First-principles data

We ran B3LYP-D4/C-PCM on the aqueous cleavage of the Si-Si bond of Si(OH)3-SiH2BH3⁻ (a cluster model of boron-doped silicon) by F⁻ (3 extra explicit H2O, [etchant] = 1 M, associative pathway) (remark: this method missed its lab check; continuum solvation is poor at so high a charge) and found that its Gibbs free energy increase at 25 °C between the two points that define the ωB97M-V barrier is 140.2 kJ mol⁻¹.
We ran B3LYP-D4/C-PCM on the aqueous cleavage of the Si-N bond of SiCl(OH)2-NHSiH3 (a cluster model of nitride with leftover Cl) by water (3 further explicit waters, in pure water, associative path) (remark: this method missed its lab check; ωB97M-V's Si-N barriers are far below those from measured etch rates) and found that its Gibbs free energy increase at 25 °C between the two points that define the ωB97M-V barrier is 61.5 kJ mol⁻¹.
We ran B3LYP-D4/C-PCM on the aqueous cleavage of the Si-O bond of Si(OH)3-OCH3 (a cluster model of deposited SiO2) by F⁻ (3 extra explicit H2O, [etchant] = 1 M, associative pathway) (remark: this method missed its lab check) and found that its Gibbs free energy increase at 25 °C between the two points that define the ωB97M-V barrier is 78.8 kJ mol⁻¹.
When the wet-etch step in which aqueous HF2⁻ and NH4⁺ together break the Sn-O bond of the SnO2 model Sn(OH)3-OSn(OH)3 (extra explicit H2O: 3, etchant: 1 mol/L, preassociated, pathway: metal binds incoming ligand first) is calculated with B3LYP-D4/C-PCM (remark: this method missed its lab check; the metal has fewer neighbors than in many solids, so may react far more easily than its film; the metal may hold too few waters; ωB97M-V's barriers on metals are below measured ones; forms with a further bridge, which can be much lower, were left out), the Gibbs free energy increase at 25 °C between the two points that define the ωB97M-V barrier is 52.2 kJ mol⁻¹.
We ran B3LYP-D4/C-PCM on H3O⁺-assisted HF attack on SiH2(OH)–OSiH3 (molecular model of hydrogen silsesquioxane) in water with cleavage of the Si–O bond (associative route in 1 M pre-associated etchant with 3 extra explicit solvent waters) (remark: this method missed its lab check) and found that its Gibbs free energy increase at 25 °C between the two points that define the ωB97M-V barrier is 60.8 kJ mol⁻¹.
We ran B3LYP-D4/C-PCM on the reaction of water with GeH(GeH3)(OH)-H (a cluster model for germanium) that breaks the Ge-H bond in aqueous solution (model with 3 extra explicit waters, reacting directly in pure water without forming an adduct) (remark: this method missed its lab check; ωB97M-V's barriers for Ge and SiGe are far above those from measured etch rates) and found that its Gibbs free energy increase at 25 °C between the two points that define the ωB97M-V barrier is 162.4 kJ mol⁻¹.
We ran B3LYP-D4/C-PCM on the aqueous cleavage of the Si-F bond of Si(OSiH3)3-F (a cluster model of fluorinated SiO2) by H3PO4 (3 further explicit waters, etchant at 1 mol/L, associative path) (remark: this method missed its lab check) and found that its Gibbs free energy increase at 25 °C between the two points that define the ωB97M-V barrier is 66.8 kJ mol⁻¹.
We ran B3LYP-D4/C-PCM on OH⁻-induced rupture of the Ge–F bond of Ge(OH)3-F in aqueous media (3 extra explicit H2O, [etchant] = 1 M, associative pathway) (remark: this method missed its lab check) and found that its Gibbs free energy increase at 25 °C between the two points that define the ωB97M-V barrier is 33.1 kJ mol⁻¹.
We ran B3LYP-D4/C-PCM on the reaction of OH⁻ with the SiGe oxide model cluster SiF3-OGe(OH)3 in water that breaks the Si–O bond (3 extra explicit H2O, [etchant] = 1 M, associative pathway) (remark: this method missed its lab check) and found that its Gibbs free energy increase at 25 °C between the two points that define the ωB97M-V barrier is 63.1 kJ mol⁻¹.
We ran B3LYP-D4/C-PCM on the hydrolytic cleavage in water of the silicon–fluorine bond on a halogen-etched silicon surface modeled as a Si(SiH3)3–F cluster (pure water, 3 explicit water molecules added, via the associative pathway) (remark: this method missed its lab check) and found that its Gibbs free energy increase at 25 °C between the two points that define the ωB97M-V barrier is 81.1 kJ mol⁻¹.
When Si–N hydrolysis (cluster: Si(CH3)2(NH2)-NHSiH3, model for: SiCN, reagent and solvent: water) (model with 3 extra explicit waters, reacting directly in pure water without forming an adduct) is calculated with B3LYP-D4/C-PCM (remark: this method missed its lab check; a lower path may exist; ωB97M-V's Si-N barriers are far below those from measured etch rates), the Gibbs free energy increase at 25 °C between the two points that define the ωB97M-V barrier is 116.0 kJ mol⁻¹.
When Si nitride Si-N bond cleavage by F⁻ (SiF3-NHSiH3 cluster, water as solvent) (no further explicit waters, etchant at 1 mol/L, associative path) is calculated with B3LYP-D4/C-PCM (remark: this method missed its lab check; rough, as its top isn't a saddle; with so few waters the separated reactants lie too high, so the etchant seems too reactive; ωB97M-V's Si-N barriers are far below those from measured etch rates), the Gibbs free energy increase at 25 °C between the two points that define the ωB97M-V barrier is 242.4 kJ mol⁻¹.
When the aqueous cleavage of the Si-O bond of Si(CH3)3-OSi(OH)3 (a cluster model of a silylated oxide or low-k film) by OH⁻ with N(CH3)4⁺ (associative route in 1 M pre-associated etchant with 3 extra explicit solvent waters) is calculated with B3LYP-D4/C-PCM (remark: this method missed its lab check), the Gibbs free energy increase at 25 °C between the two points that define the ωB97M-V barrier is 102.9 kJ mol⁻¹.
When Si–N bond cleavage in the silicon nitride cluster model Si(NHSiH3)2(OH)-NHSiH3 by HF with H3PO4 in aqueous solution (associative route in 1 M pre-associated etchant with 3 extra explicit solvent waters) is calculated with B3LYP-D4/C-PCM (remark: this method missed its lab check; another path, with a much lower barrier, may be taken instead; ωB97M-V's Si-N barriers are far below those from measured etch rates), the Gibbs free energy increase at 25 °C between the two points that define the ωB97M-V barrier is 78.4 kJ mol⁻¹.
When the aqueous cleavage of the Sn-O bond of Sn(OH)3-OSn(OH)2CH3 (a cluster model of a tin-oxo resist) by water (+3 explicit H2O, pure H2O, hydrolysis) is calculated with B3LYP-D4/C-PCM (remark: this method missed its lab check; the metal has fewer neighbors than in many solids, so may react far more easily than its film; the metal may hold too few waters; ωB97M-V's barriers on metals are below measured ones; forms with a further bridge, which can be much lower, were left out), the Gibbs free energy increase at 25 °C between the two points that define the ωB97M-V barrier is 38.5 kJ mol⁻¹.
When the aqueous cleavage of the Ge-Si bond of Ge(OSiH3)3-SiH3 (a cluster model of SiGe under its native oxide) by water (model with 3 extra explicit waters, reacting directly in pure water without forming an adduct) is calculated with B3LYP-D4/C-PCM (remark: this method missed its lab check; ωB97M-V's barriers for Ge and SiGe are far above those from measured etch rates), the Gibbs free energy increase at 25 °C between the two points that define the ωB97M-V barrier is 196.0 kJ mol⁻¹.
We ran B3LYP-D4/C-PCM on the aqueous oxidation of the Ge-H bond of GeH2(GeH3)-H (a cluster model of germanium) by H2O2 (3 further explicit waters, etchant at 1 mol/L, one-step oxidation) (remark: this method missed its lab check; B3LYP-D4 and ωB97M-V disagree, so the saddle may be misplaced; ωB97M-V's barriers for Ge and SiGe are far above those from measured etch rates) and found that its Gibbs free energy increase at 25 °C between the two points that define the ωB97M-V barrier is 121.8 kJ mol⁻¹.
We ran B3LYP-D4/C-PCM on the aqueous cleavage of the Si-O bond of Si(OH)3-OB(OH)3⁻ (a cluster model of borosilicate glass) by HF2⁻ (3 further explicit waters, etchant at 1 mol/L, associative path) (remark: this method missed its lab check; continuum solvation is poor at so high a charge) and found that its Gibbs free energy increase at 25 °C between the two points that define the ωB97M-V barrier is 66.3 kJ mol⁻¹.
We ran B3LYP-D4/C-PCM on Si–N bond rupture upon H3PO4 attack on the silicon nitride model compound Si(NH2)3-NHSi(OH)3 in aqueous media (3 extra explicit H2O, [etchant] = 1 M, associative pathway) (remark: this method missed its lab check; probably overstates the barrier, as another protonated group would leave first; ωB97M-V's Si-N barriers are far below those from measured etch rates) and found that its Gibbs free energy increase at 25 °C between the two points that define the ωB97M-V barrier is 48.4 kJ mol⁻¹.
When the aqueous reaction of the F⁻ ion with Si(OH)3-OB(OH)2 (a cluster representing borosilicate glass) that breaks the Si-O bond (3 extra explicit H2O, [etchant] = 1 M, associative pathway) is calculated with B3LYP-D4/C-PCM (remark: this method missed its lab check), the Gibbs free energy increase at 25 °C between the two points that define the ωB97M-V barrier is 57.3 kJ mol⁻¹.
We ran B3LYP-D4/C-PCM on the aqueous cleavage of the Si-C bond of Si(CH2SiH3)2(OH)-CH2SiH3 (a cluster model of SiC or SiCO) by F⁻ (3 further explicit waters, etchant at 1 mol/L, associative path) (remark: this method missed its lab check) and found that its Gibbs free energy increase at 25 °C between the two points that define the ωB97M-V barrier is 171.4 kJ mol⁻¹.
We ran B3LYP-D4/C-PCM on the splitting of the Si–N linkage of Si(OSiH3)3-NHSiH3 (a molecular model of silicon oxynitride) by the OH⁻ anion in aqueous media (3 extra explicit H2O, [etchant] = 1 M, associative pathway) (remark: this method missed its lab check; ωB97M-V's Si-N barriers are far below those from measured etch rates) and found that its Gibbs free energy increase at 25 °C between the two points that define the ωB97M-V barrier is 55.5 kJ mol⁻¹.
When the wet-etch step in which aqueous HF cleaves the Si-Si bond of the SiH(GeH3)2-SiH3 cluster representing SiGe (3 extra explicit H2O, [etchant] = 1 M, direct route, no adduct) is calculated with B3LYP-D4/C-PCM (remark: this method missed its lab check), the Gibbs free energy increase at 25 °C between the two points that define the ωB97M-V barrier is 139.5 kJ mol⁻¹.
We ran B3LYP-D4/C-PCM on the aqueous cleavage of the Si-H bond of Si(OH)F2-H by HF (3 further explicit waters, etchant at 1 mol/L, associative path) (remark: this method missed its lab check) and found that its Gibbs free energy increase at 25 °C between the two points that define the ωB97M-V barrier is 72.0 kJ mol⁻¹.